| Formula | Symmetry | Case | Theory | Remark | Result |
|---|---|---|---|---|---|
| clean monoclinic HfO2(001) slab | - | C atom (in C4F4; bonded to F and 2 C) of reacted hexafluorobutadiene (split into C4F4 (on Hf and O) and 2 × F (on Hf)), coverage 0.95 per nm² | PBEsol ΔSCF on r2SCAN+rVV10 geometries | its lab check passed, but had no case like this; the surface is metastable, as it has a lower form; other products may be lower; less sure, as electrons probably drifted into a level that the hole pulls down | core-level C 1s binding energy (from the vacuum level of the adsorbate-free surface, calibrated to one measured line) 293.08 eV |
| substitutional N on an O site near the amorphous HfO2/amorphous InGa3Zn2O8 interface | - | 6.4 Å into the amorphous InGa3Zn2O8 from interface 1, at a site bonded to 2 Ga + 1 In | TASK | one site in one model; the same calculation in HSE06 missed its lab check | effective correlation energy U (charge 0) 0.54 eV |
| α-cristobalite SiO2(101) with 4.9 single silanols per nm² | - | band of the O-C stretch of CH3 bonded to O (the lower in wavenumber of 2 such; one mode per cell) at the reacting site after the step O-Hf(OMe)3* + H2O → O-Hf(OH)(OMe)2* + MeOH (earlier: Hf(OMe)4 monomer binds at O-H and loses OMe as MeOH), 1.6 nm² cell | PBEsol | not checked against measurements; the product may have lower forms; rough, from few k-points | infrared intensity (per cell, summed over both in-plane directions) 260 km/mol |
| NbAl3 | I4/mmm | Ru on Al's site, the lowest of the inequivalent sites | optB86b-vdW on r2SCAN geometries | not checked against measurements | solution energy (against bulk Ru and bulk Al) 1.20 eV |
| bare Mo(110) | - | band of the umbrella of CH3 bonded to C (one mode per cell) at the reacting site after the step Pt(MeCp)Me3 → Pt(MeCp)Me2* + Me*, 1.1 nm² cell | rev-vdW-DF2 | such values missed their lab check in r2SCAN+rVV10; other bonds also changed, which the equation doesn't show; the product may have lower forms | harmonic wavenumber 1345 cm-1 |
| amorphous In-Ga-Zn-O (In:Ga:Zn = 1:4:1) | - | Ga atom (bonded to 4 O; 2.62 Å from the defect) at interstitial H (charge -1; as H on metal; nearest metals Zn at 1.7 Å, Zn at 1.7 Å, Ga at 2.6 Å, Ga at 3.1 Å and In at 3.3 Å) | r2SCAN | such values missed their lab check; a learned potential made the glass; usually not the lowest form at this charge | quadrupole coupling C_Q of ⁷¹Ga -14.9 MHz; field-gradient asymmetry η 0.33 |
| zinc-blende GaAs | F-43m | N on As's site next to Zn on Ga's site, charge -1, C3v symmetry, local vibrational mode: the highest of 2, 2-fold degenerate | RPBE at r2SCAN's lattice | - | harmonic wavenumber (64-site cell, one k-point) 488 cm-1 |
| α-Al2O3 (0001) (hydroxylated, bridging OH: 15.3 nm⁻²) | - | C atom (in a molecule with no bond to the surface; bonded to 2 H and 2 C; one of 2 alike) of intact adsorbed BuPO3H2, coverage 0.73 per nm² | PBEsol ΔSCF on r2SCAN+rVV10 geometries | its lab check passed, but had no case like this | core-level C 1s binding energy (from the vacuum level of the adsorbate-free surface, calibrated to one measured line) 289.81 eV |
| the gas-phase ion-pair formation e⁻ + Co(CO)2(NO)(thf) → Co(CO)(NO)(thf)⁻ (as loosely held pieces) + CO⁺ + e⁻ | - | thf: tetrahydrofuran | r2SCAN-D4//ωB97X-D3(BJ) | not checked against measurements | thermochemical threshold energy at 0 K 14.72 eV |
| solid C2H9B3Cl2N4 (SMILES CN(C)B1NB(Cl)NB(Cl)N1) | - | molecular crystal, space group P-1, 4 formula units per primitive cell | r2SCAN-D4//rev-vdW-DF2 | the same calculation in rev-vdW-DF2 missed its lab check on differences between like compounds; melting and decomposition are ignored; a very soft mode may overstate the entropy and pressure | log10 of the vapor pressure in Pa (25 °C) 0.4; log10 of the vapor pressure in Pa (50 °C) 1.6; log10 of the vapor pressure in Pa (100 °C) 3.5; log10 of the vapor pressure in Pa (150 °C) 4.9; sublimation temperature at a vapor pressure of 1 Torr 336 K |
| F at the Σ5 (210)[001] symmetric tilt grain boundary in fcc Au | - | substituting for Au 1.3 Å from the boundary plane, one solute atom per 0.76 nm² | r2SCAN | this method missed its lab check | segregation energy from a substitutional site in bulk Au (negative if bound) -0.34 eV |
| amorphous Ga-Zn oxide (Ga:Zn = 2:1) | - | Zn atom (bonded to 4 O; 3.63 Å from the defect) at an O vacancy holding one H (charge +1; as H on metal; the missing O was bonded to 2 Ga and 1 Zn; nearest metals Ga at 1.8 Å, Zn at 2.1 Å, Ga at 2.7 Å, Ga at 3.6 Å and Ga at 3.6 Å) | LAK on r2SCAN geometries | such values missed their lab check; a learned potential made the glass | quadrupole coupling C_Q of ⁶⁷Zn 8.5 MHz |